[r²SCAN+rVV10] Si(100)-(2×1), with one H on each dimer atom, band of the C-C stretch of CH bonded to two C and Ru (mixed with the skeletal bend at Ru bonded to five C and three Si; the lower in wavenumber of 2 such; one mode per cell) at the reacting site after the step Si-H* + RuCp2 → Si-Ru(C5H5)* + CpH, 1.2 nm² cell (remark: the product may have lower forms): harmonic vibrational frequency = 1120 cm-1, harmonic wavenumber after deuteration (H → D) = 1063 cm-1